Calculated properties

When Al5P3As2 (space group R3m) is calculated with r2SCAN-L, the mh* (harmonic average over directions) is 0.346 m_0.